Calculated properties

compound; symmetry; functional; result
Mo3Se2S4; P-62m, hexagonal; DFT-HSE06; calculated minimum direct band gap 1.83 eV
CaPtH6; F-43m; r2SCAN+rVV10; average volume per atom 11.0 Å³/atom